DFT results

rev-vdW-DF2 gives SiMe2(NMe2)2 adsorbed on bare Cu(111) (molecular adsorption, coverage 1.14 nm⁻²) a min. d(N–Cu), adsorbate N to surface Cu of 2.41 Å.